Computed values

Task: estimate the r2SCAN+D3(BJ)-ATM result for Sn_Sb (4-fold site) in Ba3Mg2Cu2Sb4 [P-3m1, no. 164] (1 of 16 replaced).
Answer: substitution energy E_sub 1.6 eV

Q: What does vdW-DF-cx give for Hf_Ti in Ti3Zn3N [Fd-3m, no. 227] (1 of 12 replaced) (remark: doubtful: it includes the strain energy of another functional's geometry)?
A: The substitution energy E_sub is 0.1 eV.